Compound  Case  Method  Remark  Result
tetragonal (P42/nmc) HfO<sub>2</sub> co-doped with 3.12 at.% Ca and 6.25 at.% Nb (cation basis)  σ = 0, single SQS configuration, Hf<sub>29</sub>Nb<sub>2</sub>CaO<sub>64</sub>  HSE06 hybrid DFT  not checked against measurements; the tetragonal cell is distorted, and is tetragonal only on average  computed band-gap energy (counting any defect levels) 4.96 eV
head-to-tail 90° domain wall on the (011) plane in Pca21 HfO<sub>2</sub>  a twin that exchanges b and c, by the operation (-a,c,b)  r2SCAN+rVV10  not checked against measurements  computed band-gap energy (of a single domain, on the supercell's k-mesh) 4.96 eV; computed band-gap energy (with the walls, on the supercell's k-mesh) 4.51 eV; valence band maximum referenced to the monodomain VBM 0.10 eV; conduction band edge relative to a single domain's -0.35 eV; size of the potential step across the wall 0.35 eV
polar orthorhombic (Pca21) ZrO<sub>2</sub> with Mg on 3.12% of the cation sites and compensating vacancies on 1.56% of the O sites  ε<sub>xx</sub> = ε<sub>yy</sub> = +1% referred to the polar phase's (111) plane, this phase's own lowest-energy orientation, one SQS realization, Zr<sub>31</sub>MgO<sub>63</sub>  DFT (PBEsol)  not checked against measurements  computed band-gap energy (counting any defect levels) 3.58 eV
SnS<sub>2</sub> monolayer supported on a polar α-In<sub>2</sub>Se<sub>3</sub>-like Ga<sub>2</sub>Se<sub>3</sub> monolayer  (1×1)/(1×1) heterostructure, polar layer lattice-matched by strain and polarized away from the SnS<sub>2</sub> on its six-coordinate side  HSE06 on r2SCAN+rVV10 geometries  not checked against measurements  computed band-gap energy 1.42 eV
wurtzite Al<sub>0.67</sub>Sc<sub>0.33</sub>N with 16.7% B on the cation sublattice  (0001)-oriented film at -3% biaxial strain, single Al<sub>24</sub>Sc<sub>16</sub>B<sub>8</sub>N<sub>48</sub> special quasirandom structure  r2SCAN+rVV10  the same calculation in HSE06 missed its lab check  computed band-gap energy (counting any defect levels) 2.61 eV
In-substituted AlN in the layered hexagonal phase, kept flat, with In at 33.3% cation-site occupancy  in-plane lattice fixed to that of wurtzite (0001) at +3% biaxial strain, one Al<sub>32</sub>In<sub>16</sub>N<sub>48</sub> special quasirandom structure  HSE06 on r2SCAN+rVV10 geometries  this method missed its lab check  computed band-gap energy (counting any defect levels) 2.76 eV
antipolar orthorhombic (Pbca) HfO2 with Ca on 3.12% of the cation sites and compensating vacancies on 1.56% of the O sites  clamped to the polar phase's (001) plane at -3% biaxial strain, in its own lowest orientation, one quasi-random Hf31CaO63 cell  HSE06 on r2SCAN+rVV10 geometries  not checked against measurements  computed band-gap energy (counting any defect levels) 5.46 eV
tetragonal (P42/nmc) Hf0.5Zr0.5O2 with Sc on 6.25% of the cation sites and compensating vacancies on 1.56% of the O sites  stress-free, one quasi-random Hf15Zr15Sc2O63 cell  HSE06 hybrid DFT  not checked against measurements  computed band-gap energy (counting any defect levels) 5.70 eV
5-layer stack of BN in Ab Ca Ab Ba Ac stacking  site order: bottom to top, uppercase = anion  HSE06 on r2SCAN+rVV10 geometries  not checked against measurements  computed band-gap energy 5.53 eV
Pca21-phase Hf<sub>0.5</sub>Zr<sub>0.5</sub>O<sub>2</sub> doped with 12.5% Al and 6.25% Si (cation-site basis) and containing 3.12% compensating O vacancies (O-site basis)  σ = 0, single SQS configuration, Hf<sub>13</sub>Zr<sub>13</sub>Al<sub>4</sub>Si<sub>2</sub>O<sub>62</sub>  HSE06 hybrid DFT  not checked against measurements; the polar phase is strongly distorted  computed band-gap energy (counting any defect levels) 4.83 eV
Y-substituted AlN in the layered hexagonal phase, kept flat, with Y at 4.17% cation-site occupancy  σ = 0, single SQS configuration, Al<sub>46</sub>Y<sub>2</sub>N<sub>48</sub>  HSE06 on r2SCAN+rVV10 geometries  this method missed its lab check  computed band-gap energy (counting any defect levels) 4.43 eV
polar orthorhombic (Pca21) ZrO2 with Al on 6.25% of the cation sites and compensating vacancies on 1.56% of the O sites  clamped to the polar phase's (001) plane at +3% biaxial strain, in its own lowest orientation, one quasi-random Zr30Al2O63 cell  HSE06 on r2SCAN+rVV10 geometries  not checked against measurements  computed band-gap energy (counting any defect levels) 5.07 eV
vacancy-compensated Mg-doped Hf<sub>0.5</sub>Zr<sub>0.5</sub>O<sub>2</sub> (monoclinic, P21/c) with 6.25% Mg on cation sites and 3.12% vacancies on O sites  ε<sub>xx</sub> = ε<sub>yy</sub> = 0% referred to the polar phase's (001) plane, this phase's own lowest-energy orientation, one SQS realization, Hf<sub>15</sub>Zr<sub>15</sub>Mg<sub>2</sub>O<sub>62</sub>  DFT-LDA  not checked against measurements  computed band-gap energy (counting any defect levels) 3.66 eV
perovskite SrZrO3 with 6 Ca for Sr in 8 formula units  one quasi-random cell, stress-free, space group P21/m  DD-PBE0 on r2SCAN+rVV10 geometries  not checked against measurements  computed band-gap energy 6.03 eV
wurtzite AlN with 27.1% Sc on the cation sublattice  σ = 0, single SQS configuration, Al<sub>35</sub>Sc<sub>13</sub>N<sub>48</sub>  r2SCAN+rVV10  the same calculation in HSE06 missed its lab check  computed band-gap energy (counting any defect levels) 3.92 eV
B3-type GaN with In at 25% cation-site occupancy  σ = 0, single SQS configuration, Ga<sub>36</sub>In<sub>12</sub>N<sub>48</sub>  HSE06 on r2SCAN+rVV10 geometries  this method missed its lab check  computed band-gap energy (counting any defect levels) 2.17 eV
polar orthorhombic (Pca21) Hf<sub>0.5</sub>Zr<sub>0.5</sub>O<sub>2</sub> with Lu on 6.25% of the cation sites and compensating vacancies on 1.56% of the O sites  (001)-oriented film at -2% biaxial strain, single Hf<sub>15</sub>Zr<sub>15</sub>Lu<sub>2</sub>O<sub>63</sub> special quasirandom structure  HSE06 on r2SCAN+rVV10 geometries  not checked against measurements  computed band-gap energy (counting any defect levels) 4.92 eV
polar orthorhombic (Pca21) Hf<sub>0.5</sub>Zr<sub>0.5</sub>O<sub>2</sub> with Ga on 6.25% of the cation sites and compensating vacancies on 1.56% of the O sites  (001)-oriented film at -2% biaxial strain, single Hf<sub>15</sub>Zr<sub>15</sub>Ga<sub>2</sub>O<sub>63</sub> special quasirandom structure  r2SCAN+rVV10  not checked against measurements  computed band-gap energy (counting any defect levels) 4.13 eV
the 180° domain wall on (21-30) in wurtzite LiI  an IDB* with a kink every 2½ cells, whose step moves those kinks, at +3% biaxial strain across the polar axis  HSE06 on r2SCAN+rVV10 geometries  not checked against measurements; small changes of the gap are unreliable  computed band-gap energy (of a single domain, on the supercell's k-mesh) 5.17 eV; computed band-gap energy (with the walls, on the supercell's k-mesh) 5.16 eV; valence band maximum referenced to the monodomain VBM 0.02 eV; conduction band edge relative to a single domain's 0.00 eV
Al,P co-doped antipolar orthorhombic Pbca Hf<sub>0.5</sub>Zr<sub>0.5</sub>O<sub>2</sub> with 9.38% Al and 9.38% P on the cation sites  σ = 0, single SQS configuration, Hf<sub>13</sub>Zr<sub>13</sub>Al<sub>3</sub>P<sub>3</sub>O<sub>64</sub>  r2SCAN meta-GGA  not checked against measurements  computed band-gap energy (counting any defect levels) 3.92 eV
monoclinic (P21/c) ZrO2 with Y on 6.25% of the cation sites and Ta on 6.25% of the cation sites  stress-free, one quasi-random Zr28Y2Ta2O64 cell  HSE06 on r2SCAN+rVV10 geometries  not checked against measurements  computed band-gap energy (counting any defect levels) 5.11 eV
wurtzite GaN with Ca on 25% of the cation sites and Sn on 25% of the cation sites  stress-free, one quasi-random Ga24Ca12Sn12N48 cell  HSE06 hybrid DFT  this method missed its lab check  computed band-gap energy (counting any defect levels) 1.14 eV
Pca21-phase ZrO<sub>2</sub> doped with 6.25% Y and 3.12% Si (cation-site basis) and containing 1.56% compensating O vacancies (O-site basis)  σ = 0, single SQS configuration, Zr<sub>29</sub>Y<sub>2</sub>SiO<sub>63</sub>  HSE06 hybrid DFT  not checked against measurements  computed band-gap energy (counting any defect levels) 5.29 eV
Hf<sub>0.5</sub>Zr<sub>0.5</sub>O<sub>2</sub>, polar orthorhombic phase (Pca21)  (111) film, +1% biaxial strain, one Hf<sub>16</sub>Zr<sub>16</sub>O<sub>64</sub> SQS, lowest-barrier unconstrained switching path found, 32 f.u.  HSE06 on r2SCAN+rVV10 geometries  -  computed band-gap energy (at the transition state) 5.72 eV
polar orthorhombic (Pca21) ZrO2  (101) film at 0% biaxial strain  r2SCAN meta-GGA  not checked against measurements  computed band-gap energy 4.40 eV
untwisted double-layer MoSe<sub>2</sub> with staggered AbA BcB stacking order  biaxially strained by +2%, stacking written from the bottom layer up, anion sites capitalized  r2SCAN+rVV10  not checked against measurements  computed band-gap energy 0.93 eV
Sr<sub>4</sub>Ti<sub>3</sub>O<sub>10</sub> in the Ruddlesden-Popper structure  (001) film at -0.5% biaxial strain, space group Cmce  DFT (PBEsol)  not checked against measurements  computed band-gap energy 1.91 eV
wurtzite ZnO with 16.7% Mg on the cation sublattice  (0001)-oriented film at +2% biaxial strain, single Zn<sub>40</sub>Mg<sub>8</sub>O<sub>48</sub> special quasirandom structure  r2SCAN meta-GGA  the same calculation in HSE06 missed its lab check  computed band-gap energy (counting any defect levels) 1.68 eV
P21/c ZrO<sub>2</sub> with 3.12% of the cations replaced by Sr and 3.12% by Mo  σ = 0, single SQS configuration, Zr<sub>30</sub>SrMoO<sub>64</sub>  DFT-LDA  not checked against measurements  computed band-gap energy (counting any defect levels) 1.78 eV
wurtzite AlN with Zr on 18.8% of the cation sites and compensating vacancies on 6.25% of the cation sites  stress-free, one quasi-random Al36Zr9N48 cell  HSE06 hybrid DFT  this method missed its lab check  computed band-gap energy (counting any defect levels) 3.58 eV
Pca21-phase Hf<sub>0.5</sub>Zr<sub>0.5</sub>O<sub>2</sub> with germanium on 3.12% of its cation sites and charge-uncompensated vacancies on 1.56% of its O sites  σ = 0, single SQS configuration, Zr<sub>16</sub>Hf<sub>15</sub>GeO<sub>63</sub>  HSE06 on r2SCAN+rVV10 geometries  not checked against measurements  computed band-gap energy (counting any defect levels) 3.82 eV
bilayer of WSSe (Se-W-S from the bottom) on MoSSe (Se-Mo-S from the bottom) in AbA BcB stacking  stacking notation starts at the bottom, capitals mark anions, common in-plane lattice imposed on the layers  rev-vdW-DF2 with spin-orbit coupling  not checked against measurements  computed band-gap energy 0.53 eV